Calculated properties

At the rVV10 level, HfZr$_2$S$_2$TeSe$_3$ (Cm, no. 8) shows an energy of mixing from HfZr2S2Se4 and HfZr2S2Te4 in the Cm structure of 3.621 meV/atom.